First-principles data

ωB97M-V//r²SCAN+rVV10 run on H2S adsorbed on 4H-SiC(000-1), with one H on each top C atom, coverage 1.02 per nm², intact (remark: not checked against measurements) finished: electronic adsorption energy ΔE_ads, exothermic negative = -0.17 eV
rev-vdW-DF2//r²SCAN+rVV10 run on HfCp2Cl2 adsorbed on Si(100)-(2×1), with one Cl on each dimer atom, coverage 0.85 × 10¹⁴ cm⁻², molecular state (remark: not checked against measurements) finished: electronic adsorption energy ΔE_ads, exothermic negative = -0.50 eV
RPBE//rev-vdW-DF2 run on CH₃CN adsorbed on the N/Ti-terminated TiN(100) surface (remark: the same calculation in rev-vdW-DF2 missed its lab check) finished: adsorbate binding energy (negative = attractive) = -0.19 eV, ΔEf (vs. CH₄(g), NH₃(g), H₂(g)) = 3.30 eV
rev-vdW-DF2 run on C6H6 adsorbed on Cu(111) (remark: this method missed its lab check) finished: adsorbate binding energy (negative = attractive) = -0.57 eV, formation energy (reference species: CH₄(g), H₂(g)) = 5.79 eV
optB88-vdW//rev-vdW-DF2 run on TiI₄ surface species on C54-TiSi₂(131) with Si and Ti in the outermost layer (axis lengths a < b < c) (remark: the same calculation in rev-vdW-DF2 missed its lab check; some starts fell apart, so it may be short-lived) finished: adsorbate binding energy (negative = attractive) = -3.95 eV, formation energy referenced to solid Ti and gas-phase HI and H₂ = -8.69 eV
r²SCAN+rVV10 run on atomic H adsorbed on fluorinated bixbyite In2O3(111), with 3.4 bridging F per nm², 0.56 adsorbates per nm² (remark: not checked against measurements; a self-trapped state could be lower; the gap nearly closes, so it's sensitive to the cell and method) finished: electronic adsorption energy ΔE_ads, exothermic negative = -3.00 eV, E(adsorbate/surface) − E(surface) − ½E(H₂) = -0.66 eV
r²SCAN+rVV10//rev-vdW-DF2 run on Al(CH₃)₃* on Al-terminated RuAl(100) precovered by CH₃* at 2.8 nm⁻², A = 1.07 nm² (remark: the same calculation in rev-vdW-DF2 missed its lab check on clean surfaces) finished: adsorbate binding energy (negative = attractive) = -1.86 eV, adsorption energy penalty vs. the clean surface (positive = weaker binding) = -0.15 eV
vdW-DF2 run on SiBr4 adsorbed on Ru(0001), with a full layer of H in fcc hollows, coverage 0.99 per nm², intact (remark: not checked against measurements) finished: electronic adsorption energy ΔE_ads, exothermic negative = -0.44 eV
RPBE-D3//r²SCAN+rVV10 run on AlCl₃ on non-crystalline Al₂O₃ with 7.2 F per nm², coverage 0.90 × 10¹⁴ cm⁻², molecular state (remark: not checked against measurements; one small patch, and a learned potential made the glass; counts from the monomer, though the vapour can be largely dimers; the surface is metastable, as it has a lower form; a bond of the surface opens) finished: electronic adsorption energy ΔE_ads, exothermic negative = -1.67 eV
RPBE run on CF/NiAl(110) adsorption system with a bare substrate, coverage 1.08 × 10¹⁴ cm⁻², molecular state (remark: the same calculation in r2SCAN+rVV10 missed its lab check; at best metastable, as a reacted form is lower in r2SCAN+rVV10) finished: electronic adsorption energy ΔE_ads, exothermic negative = -3.60 eV
RPBE//rev-vdW-DF2 run on Ir(MeCp)(chd) adsorbed on Ir(111) precovered with 5.6 CO per nm², 1.61 nm² cell, chd: 1,3-cyclohexadiene (remark: the same calculation in rev-vdW-DF2 missed its lab check on clean surfaces; includes a transfer of charge that depends on the cell, and is probably overstated) finished: adsorbate binding energy (negative = attractive) = 0.74 eV
RPA+rSE@PBEsol//r²SCAN+rVV10 run on Mo(CO)₆ adsorbed on the α-cristobalite SiO₂ (101) surface with 2.4 OSiMe3 nm⁻² and 2.4 OH nm⁻², coverage 0.61 × 10¹⁴ cm⁻², molecular state (remark: not checked against measurements; one of several forms of this termination) finished: electronic adsorption energy ΔE_ads, exothermic negative = -0.51 eV